Computed values

compound, space group, case, method, remark, result
BN, F-43m, "Ni on B's site, charge -1, spin 1, about Cs symmetry, nucleus: B with 4 N at 1.50 to 1.58 Å, 2.64 Å from the atom with the most spin, mean of 2 alike", r2SCAN on HSE06 geometries, in a test radical the isotropic part was over 25% off the all-electron value, isotropic component of the boron-11 hyperfine interaction -2.73 MHz; A_dip(¹¹B) (A∥ = A_iso + 2A_dip) 1.16 MHz
parallel-plate capacitor of wurtzite-type Al0.67Sc0.33N(0001) with both Al(111) plates grounded, -, "8 cation planes thick, ordered alloy with zigzag chains of the rarer cation, fcc Al strained to fit the film, abrupt single-domain model, polarized from bottom to top, with one N vacancy in the layer of cation plane 6 from the bottom, one per 55 Å², neutral cell, planes counted from the interface that the polarization points away from", r2SCAN+rVV10, not checked against measurements; an electrode reconstructed, average atoms-in-molecules (AIM) charge per cation in cation layer 7 2.22 e; average atoms-in-molecules (AIM) charge per cation in cation layer 8 2.01 e
amorphous In-Ga-Zn oxide (In:Ga:Zn = 10:1:1), -, "O atom (bonded to 2 In and 1 Zn at 1.90 to 2.12 Å), defect-free, quenched sample 7", r2SCAN meta-GGA, such values missed their lab check; a learned potential made the glass, NQCC C_Q for ¹⁷O 4.18 MHz; EFG tensor asymmetry 0.57
amorphous oxide with a metal composition of In:Ga:Zn = 5:1:6, -, "In atom (with a share of the trapped electrons; neighbours O at 2.14, 2.20, 2.24 and 2.36 Å; H at 2.03 Å; nearest metal In at 2.89 Å; 1.85 Å from the defect) at an O vacancy with one H 2.6 Å away (charge -1; as H on metal; the missing O was bonded to 2 In and 2 Zn; the metals nearest to the vacant site are In at 1.6 Å, In at 1.9 Å, Zn at 2.6 Å, Zn at 2.7 Å and Zn at 2.9 Å)", LAK ΔSCF on r2SCAN geometries, "not checked against measurements; a learned potential made the glass; it may ionize in a larger cell; metals trap two of the electrons, and in HSE06 such forms are almost never as stable as charge +1; without the cell's charged background, about 0.2 eV higher per unit of positive charge", ΔEB(In 3d) with respect to the pristine-film In average -0.35 eV
gaseous Sc(NEtMe)2(OH), -, name: bis(ethylmethylamido)(hydroxo)scandium, binary-encounter-Bethe (BEB) theory on Hartree-Fock orbitals with an ωB97M-V threshold, not checked against measurements, total electron ionization cross section at 8 eV 0.0850 Å²; total electron ionization cross section at 10 eV 0.697 Å²; total electron ionization cross section at 12 eV 1.47 Å²; total electron ionization cross section at 15 eV 3.64 Å²; total electron ionization cross section at 20 eV 9.09 Å²; total electron ionization cross section at 30 eV 17.3 Å²
Si on Hf's site near the interface of monoclinic HfO2(001) on amorphous SiO2, -, "interface 1 + 1.3 Å into m-HfO2, 7 oxygen neighbours", HSE06 hybrid DFT, one site in one model; a metastable level; this method missed its lab check, "unrelaxed (vertical) level for charge -1→-2, measured up from the VBM of monoclinic HfO2 6.10 eV; E_relax after vertical transition (-1 → -2) 1.35 eV; unrelaxed (vertical) level for charge -2→-1, measured up from the VBM of monoclinic HfO2 2.98 eV; E_relax after vertical transition (-2 → -1) 1.77 eV; mass-weighted displacement ΔQ between charge states -1 and -2 3.5 amu^½ Å"
the reaction Al(CH3CH(CH2)CH3)3Cl* → Al(CH3CH(CH2)CH3)3* + Cl* on Al-terminated RuAl(100), -, -, harmonic transition-state theory on rev-vdW-DF2, this method missed its lab check on barriers, "log₁₀(k_−1/s⁻¹), reverse step, per site with θ = 1 for each reacting adsorbate, T = 300 °C 4.8"
polar orthorhombic (Pca21) HfO2 with Ca on 6.25% of the cation sites and compensating vacancies on 3.12% of the O sites, -, "clamped to the polar phase's (001) plane at -2% biaxial strain, in its own lowest orientation, one quasi-random Hf30Ca2O62 cell", r2SCAN meta-GGA, not checked against measurements, shortest axis of the pseudocubic unit cell 4.933 Å; intermediate pseudocubic lattice constant 5.152 Å; long-axis lattice parameter of the pseudocubic cell 5.283 Å
adsorbate-free AlN(10-10), -, "ordered monolayer of the phosphonic acid C11H25O4P (R-PO(OH)2 → RPO3H* + H*, R = 11-hydroxyundecyl, H* on a surface anion), grafting density 4.32 molecules/nm², 2 per simulation cell", rev-vdW-DF2, "protons moved, so the layer isn't quite the equation's product; the molecules pull a cation off the surface, and may etch it", no. of gauche bonds in tails 0 per cell; avg. no. of bonds to substrate 2.5 per molecule; average distance from the adsorbate's O to the surface Al atoms it is bonded to 1.78 Å
fivefold site on the (01-12) surface of GaF3, -, "reaction Ga(NH2)* + F* + NH3(g) → Ga(NH2)2* + HF(g) at a top Ga atom (originally bonded to 5 F), 2.01 nm² slab cell", rev-vdW-DF2//r2SCAN+rVV10, not checked against measurements; a state may be metastable, ΔE_uptake of the ligand 0.07 eV
GaAs, -, "Cu-Si pair (Cu_Ga–Si_Ga), charge -1, atom: As with 1 Cu at 2.37 Å, 1 Si at 2.37 Å and 2 Ga at 2.46 Å, 2.4 Å from the defect", PBEsol ΔSCF on r2SCAN geometries, such values missed their lab check; one k-point can split like atoms by about 0.3 eV, binding-energy shift of the As 3d photoemission peak from its position in the defect-free material -0.27 eV
hydroxylated (-111) surface of monoclinic HfO2 with 2.3 terminal OH/nm² and 2.3 bridging OH/nm², -, "band of the antisymmetric Hf-O stretch of O bonded to four Hf (mixed with the symmetric Hf-O stretch of OH bonded to two Hf; Hf-O stretch of O bonded to C and Hf; one mode per cell) at the reacting site after the step O-H* + Hf(OMe)4 → O-Hf(OMe)3* + MeOH, 1.3 nm² per periodic cell", r2SCAN+rVV10, "not checked against measurements; the product may have lower forms; less sure, as it couples to atoms that were held", out-of-plane IR intensity per cell 18 km/mol
amorphous oxide with a metal composition of In:Ga:Zn = 2:3:1, -, "O atom (neighbours Ga at 1.82 Å (which has 4 O), In at 2.13 Å (5 O), In at 2.15 Å (6 O); 3.06 Å from the defect) at interstitial H (charge -1; as H on metal; nearest metals In at 1.9 Å, In at 2.0 Å, Ga at 2.7 Å, In at 3.1 Å and Zn at 3.2 Å)", LAK on r2SCAN geometries, such values missed their lab check; a learned potential made the glass; usually not the lowest form at this charge; includes a lasting rearrangement of the glass, NQCC C_Q for ¹⁷O 4.48 MHz; EFG tensor asymmetry 0.40
bixbyite Y2O3, -, "Co substitutional on Y, 6-fold O-coordinated Y site, mean distance 2.28 Å, total magnetic moment 4 μB for q = 0 and 3 μB for q = -1", HISS + one-dimensional multiphonon theory with HSE06 coupling, "the carrier changes its orbital on the way; a real capture probably passes through an excited state; the host also self-traps holes; from an extrapolated curve; near or past the s-wave limit, so it only shows fast capture; such values missed their lab check badly, and real capture can be far faster", "direct nonradiative multiphonon hole capture cross section at T = 300 K, initial charge state -1 6.6e-15 cm²"
orthorhombic Hf0.5Zr0.5O2(100)/amorphous Al2O3 stack, -, Al atom (bonded to 5 O at 1.79 to 1.90 Å; 2.3 Å from the defect's centre; 0.8 Å into the amorphous Al2O3 from the interface) at an O vacancy (charge -1; spin moment 1 μB; at the interface) in a stack, PBEsol ΔSCF on HSE06 geometries, atoms' shifts narrowly missed their lab check; one small model of the interface; the alloy is an ordered stand-in; the mean of any spin-split line; the frozen core made Al's shifts 12% off in test molecules, aluminum 2p binding energy minus its average over the interior of the amorphous Al2O3 lacking the defect -0.84 eV
amorphous In-Ga-Zn oxide (In:Ga:Zn = 1:3:6), -, "Zn atom (bonded to 4 O; 3.39 Å from the defect) at an O vacancy with one H 2.9 Å away (charge -1; as H on metal; the missing O was bonded to 1 Ga and 3 Zn; the metals nearest to the vacant site are Zn at 1.7 Å, Ga at 1.7 Å, Zn at 1.7 Å, Zn at 2.6 Å and Zn at 2.9 Å)", LAK on r2SCAN geometries, "such values missed their lab check; a learned potential made the glass; metals trap two of the electrons, and in HSE06 such forms are almost never as stable as charge +1", QCC C_Q for Zn-67 16.2 MHz
aqueous equilibrium [MoO(OH)3(H2O)] + NO3⁻ + H⁺ ⇌ [MoO(NO3)(OH)2(H2O)2], -, "ligand, in any protonation state: nitrate", PBE0-D3(BJ)/SMD//B3LYP-D4 with 12 explicit outer waters, "not checked against measurements, and ωB97M-V/SMD's mean absolute error on binding constants is 2.5 log units", log K at 25 °C -2.2
α-cristobalite SiO2(101) with 4.9 single silanols per nm², -, "reaction O-SiH2(NEt2)* + OH → O-SiH(NEt2)(OH)* + H (ligand's substitution by a radical; following O-H* + SiH2(NEt2)2 → O-SiH2(NEt2)* + HNEt2; the grafted Si is bonded to one O of the surface), 1.63 nm² cell", r2SCAN+rVV10, not checked against measurements, "energy change on going from the separated reactants to the separated products -1.84 eV; E_rxn with the gaseous product still adsorbed, relative to the separated reactants -1.70 eV"
(10-16)[1-210] symmetric tilt GB in hcp Ti, -, -, r2SCAN meta-GGA, this method missed its lab check, grain boundary formation energy 0.861 J m-2; excess volume per unit interface area 0.06 Å
amorphous oxide with a metal composition of In:Ga:Zn = 3:1:1, -, "O atom (bonded to 4 In; 3.56 Å from the defect) at an O vacancy (charge 0; the missing O was bonded to 1 In and 2 Ga; nearest metals In at 1.5 Å, Ga at 1.6 Å, Ga at 2.4 Å, Zn at 2.7 Å and In at 3.4 Å)", r2SCAN meta-GGA, not checked against measurements; a learned potential made the glass; with the core hole its sign may differ, initial-state chemical shift of the O 1s binding energy from its mean in the defect-free film 0.33 eV; initial-state oxygen 1s core-electron binding energy minus that of the same atom without the defect 0.17 eV
"hydroxylated wurtzite ZnO(0001), with 5.6 bridging OH per nm²", -, "reaction O-H* + O-ZnCl* → (O)2Zn* + HCl (later ligand exchange; following O-H* + ZnCl2 → O-ZnCl* + HCl; the grafted Zn is bonded to one O and one OH of the surface), 1.08 nm² cell", rev-vdW-DF2//r2SCAN+rVV10, r2SCAN+rVV10 missed its lab check on barriers; the polar slab has an unscreened field; the saddle may be that of another motion, "energy barrier 2.35 eV; transition-state energy relative to the adsorbed products 0.11 eV; overall barrier Eb (biggest climb from any state to a downstream state, up to and including desorption) 2.61 eV"
amorphous GaZnO_x (Ga/Zn = 2/1), -, "O atom (bonded to 2 Ga and 1 Zn; 3.42 Å from the defect) at interstitial H (charge +1; as a hydroxyl; nearest metals Ga at 2.3 Å, Zn at 2.6 Å, Zn at 2.6 Å, Ga at 3.0 Å and Zn at 3.3 Å)", HSE06 on r2SCAN geometries, such values missed their lab check; a learned potential made the glass, NQCC C_Q for ¹⁷O 5.89 MHz
"one Cl atom on free-standing monolayer 1H-WS2 lacking two S atoms, one from each face and as near each other as possible", -, -, r2SCAN+rVV10, barely checked against measurements, energy required to remove the atom from its most stable site to the free-atom state 3.27 eV; formation energy at the deepest site with ½ Cl2 as reference -1.98 eV; ΔE vs a pristine-sheet adatom (deepest site) -2.47 eV
Pd solute at the Σ3 (112)[1-10] STGB in fcc Rh, -, 0.71 nm² per solute atom, r2SCAN meta-GGA, not checked against measurements, "surface binding energy of the solute relative to a substitutional site in bulk Rh, negative for binding, at the most stable site on either fracture surface -0.69 eV"